DFT (PBEsol) run on LaIrSb (P63/mmc, no. 194), cell parameters taken from LaNiSb finished: mean density of states in a window of roughly ±0.2 eV centred on E_F = 0.931 states/eV per atom, orientationally averaged unscreened plasma frequency = 4.272 eV, ħω_p,ab = 4.359 eV, Drude plasma frequency for light polarized along c = 4.093 eV, mean ρ_0 × λ over crystal directions = 11.36 10⁻¹⁶ Ω m², basal-plane resistivity scaling figure of merit (ρ_0λ) = 11.94 10⁻¹⁶ Ω m²
DFT-LDA run on Sc2N (P63mc, no. 186), (11-20) in-plane biaxial strain of +1.2% finished: mean density of states in a window of roughly ±0.2 eV centred on E_F = 0.898 states/eV per atom, strain energy per atom = 3.331 meV per atom, average in-plane stress (tensile positive) = 2.761 GPa
HISS run on BaMgCu (P4/nmm) finished: mean density of states in a window of roughly ±0.2 eV centred on E_F = 0.748 states/eV per atom
rSCAN run on TiZn2Si (P4/mmm), +1% biaxial strain in the (001) plane finished: mean density of states in a window of roughly ±0.2 eV centred on E_F = 0.280 states/eV per atom, ⟨v_F⟩ = 6.589 10⁵ m/s, strain energy per atom = 2.048 meV per atom, average in-plane stress (tensile positive) = 2.653 GPa
r2SCAN+rVV10 run on ditin trisulfide (Sn2S3) (P-3m1, no. 164) finished: mean density of states in a window of roughly ±0.2 eV centred on E_F = 0.264 states/eV per atom
DFT (PBEsol) run on Sn2SiC (P3m1, no. 156) finished: mean density of states in a window of roughly ±0.2 eV centred on E_F = 0.199 states/eV per atom
PBEsol+SOC run on LaGd2In (P4/mmm, no. 123) (remark: not the ground state) finished: mean density of states in a window of roughly ±0.2 eV centred on E_F = 1.060 states/eV per atom, largest on-site spin moment = 6.848 Bohr magnetons, magnitude of the largest atomic orbital magnetic moment = 0.062 Bohr magnetons
DFT (PBEsol) run on In4PBiSb2 (R3m, no. 160) finished: mean density of states in a window of roughly ±0.2 eV centred on E_F = 0.080 states/eV per atom
vdW-DF-C09 run on CuSiSO2 (Pmc21, no. 26), under 1 GPa finished: mean density of states in a window of roughly ±0.2 eV centred on E_F = 0.447 states/eV per atom
DFT-LDA run on 1T-zirconium(IV) telluride (P-3m1, no. 164), +4.5% [1-100] uniaxial strain finished: mean density of states in a window of roughly ±0.2 eV centred on E_F = 0.307 states/eV per atom, ⟨v_F⟩ = 3.879 10⁵ m/s, strain energy per atom = 12.58 meV per atom, axial stress under uniaxial loading (tensile positive) = 3.135 GPa
DFT (PBEsol) run on HfZrTiSe6 (P3m1, no. 156) finished: mean density of states in a window of roughly ±0.2 eV centred on E_F = 0.168 states/eV per atom
r2SCAN+rVV10 run on TiIrCoAl (F-43m, no. 216) finished: mean density of states in a window of roughly ±0.2 eV centred on E_F = 0.268 states/eV per atom, ⟨v_F⟩ = 4.598 10⁵ m/s, spin polarization ratio near the Fermi energy = 99.91 %, largest on-site spin moment = 1.279 Bohr magnetons
r2SCAN meta-GGA run on Zr3TaC2N2 (R-3m, no. 166), (0001) in-plane biaxial strain of -3% finished: mean density of states in a window of roughly ±0.2 eV centred on E_F = 0.286 states/eV per atom, strain energy per atom = 37.73 meV per atom, average in-plane stress (tensile positive) = -17.36 GPa
optB86b-vdW run on Ti3Si (Pm-3n) finished: mean density of states in a window of roughly ±0.2 eV centred on E_F = 1.509 states/eV per atom
r2SCAN-L run on ZrSn2Se4Te2 (P3m1, no. 156), (0001) in-plane biaxial strain of +0.75% finished: mean density of states in a window of roughly ±0.2 eV centred on E_F = 0.123 states/eV per atom
MS-B86bl run on CaAg4P2 (Cmmm, no. 65) finished: mean density of states in a window of roughly ±0.2 eV centred on E_F = 0.250 states/eV per atom